Simulation summary

At the DD-r²SCANH with spin-orbit coupling level, MgHg2Cd2Te5 (C2) shows a calculated band gap Eg of 1.10 eV. According to r²SCAN+U+rVV10, Mn5O8 (C2/m) has a K0 of 163 GPa. According to r²SCAN+U, GdTiO₃ (Pnma) has a calculated density of 7.09 g cm⁻³ and an energy relative to competing phases of -60 meV per atom. At the r²SCAN+U level, CeCr(BO3)2 (R-3) shows a calculated density of 4.72 g cm⁻³ and an energy relative to competing phases of 6 meV per atom. At the r²SCAN, harmonic level, Ba3Ru2O7 (I4/mmm) shows a min ω_opt(Γ) (r2SCAN, < 0 if imaginary) of 73 cm-1, a r2SCAN maximum zone-center phonon frequency without the nonanalytic correction of 558 cm-1, a minimum r2SCAN phonon frequency at cell-doubling zone-boundary points (negative if imaginary) of 33 cm-1, a r²SCAN minimum phonon frequency (negative if imaginary, otherwise set to 0) of 0 cm-1, a phonon cutoff frequency from r2SCAN of 604 cm-1 and a phonon DOS centroid (r2SCAN) of 269 cm-1. At the r²SCAN+rVV10, against HSE06's band edges level, a Beᵢ center in BiInTe₃ (P2₁/m) shows an EC − ED of 0.22 eV and a depth ΔE of the deepest defect level from the closer of Ec and Ev of 0.22 eV. At the DFT (r2SCAN) level, Ti8O9 (C2/m) shows a maximum on-site magnetic moment of 0.70 μB, a magnetization of 0.00 T and a Fermi-level spin polarization magnitude of 0.00 %. At the DFT (r2SCAN) level, a (11-21)-oriented ZrPtAl surface (P-62m) shows a fluorine adsorption energy calculated with the r²SCAN functional of -2.479 eV. According to RPBE, a (100)-oriented Sr₄Hg₃Sb surface (I4/mmm) (remark: relaxed again to a volume 8% larger than its try's) has a H adsorption energy (RPBE) of -0.26 eV, a S adsorption energy (RPBE) of -1.97 eV and a ΔE_H* − ΔE_S* (RPBE) of 1.71 eV. At the DFT (r2SCAN) level, InB₃O₆ (R3) shows a calculated band gap Eg of 2.61 eV. According to G0W0 with the Wannier-Mott model (from r²SCAN), Zn2SiS4 (I-42m) (remark: estimated for the indirect exciton, with the direct one at 4.75 eV, and with the binding by the Wannier-Mott model) has a calculated optical band gap (G0W0-BSE) of 4.50 eV. At the DFT (r2SCAN) level, Mg₇In₂ (C2/m) shows a K0 of 44 GPa.